Compound, Space group, Functional, Result
OsSeS, "P213, #198", HSE06, calculated smallest direct gap 0.87 eV; calculated electronic band gap Eg with SOC included 0.46 eV
SrB5C2N2H3, "Cmc21, #36", HSE06, calculated band gap 2.5 eV